Simulation summary

At the r2SCAN, for the best-conducting or the mean polarisation level, Sr2IrGa in R3m (remark: above a zero of ε1 at 1.55 eV that is too damped to count) shows an energy of the lowest-lying plasmon mode for the most conducting or the mean polarization of 5.71 eV.
At the r2SCAN, for the best-conducting or the mean polarisation level, YSn₂ in Cmcm (remark: above a zero of ε1 at 2.46 eV that is too damped to count) shows an energy of the lowest-lying plasmon mode for the most conducting or the mean polarization of 14.00 eV.
According to PBEsol, for the best-conducting or the mean polarisation, Ta₅V in Cmmm (wavelength: 555, thickness: 200) (remark: above a zero of ε1 at 2.00 eV that is too damped to count) has an energy of the lowest-lying plasmon mode for the most conducting or the mean polarization of 13.90 eV.